According to HISS, the (010) surface of Zr5FePt2 in Pbam (10.3 Å film) has a workfunction of 3.5 eV.
According to PBEsol, tetragonal Ag3Cu2 in P4/nmm, tetragonal has an average DOS within approximately ±0.2 eV of the Fermi level of 0.281 states/eV per atom.